Formula  Case  Functional  Calculated bandgap [eV]  experiment
cubic SrSnO3  -2% axial strain in the [001] direction  DFT (PBE)  1.10  unstrained SrSnO3 (orthorhombic perovskite, Pnma): band gap = 4.27 eV (indirect)